First-principles data

ZnNbF₆ in P312, trigonal was studied in DFT (r2SCAN), where its volume equals 12.8 Å³ per atom.
LaHfNbO₆ in P-31c, trigonal (biaxial ε∥ = +0.5%, (0001) plane) was studied in r²SCAN+D3(BJ)-ATM, where its volume equals 14.3 Å³ per atom.
La2NiZn in Amm2 (+1.5% biaxial strain in the (001) plane) was studied in DFT (r2SCAN), where its volume equals 25.8 Å³ per atom.
TaRh2 in Cmmm was studied in r²SCAN+SOC, where its volume equals 14.9 Å³ per atom.
TiPt₆Pd in P4/mmm, tetragonal (under 15 GPa) was studied in hybrid DFT (HSE06), where its volume equals 14.2 Å³ per atom.
Rb₂KTeH in P4/mmm, tetragonal (+3% strain applied along the [100] axis) was studied in DFT (PBEsol), where its volume equals 33.3 Å³ per atom.
ordered PtS₀.₅Se₀.₅ in P-4m2, tetragonal (-2% strain applied along the [110] axis) was studied in DFT (PBEsol), where its volume equals 19.6 Å³ per atom.
CdZn₆S₇ in R3m, rhombohedral was studied in DFT (PBEsol), where its volume equals 19.9 Å³ per atom.
Within DFT (r2SCAN), GeSi5 in P3m1 is found to have a volume of 20.5 Å³ per atom.
MgLaAuZn in Imm2, orthorhombic was studied in PET-OMat-S (machine-learned potential), where its volume equals 22.7 Å³ per atom.
Within DFT (PBEsol), K2AuBr3Cl in Amm2 is found to have a volume of 32.0 Å³ per atom.
Within vdW-DF3-opt1, Sr₃Mg₂Cu₂As₄ in P-3m1, trigonal is found to have a volume of 22.9 Å³ per atom.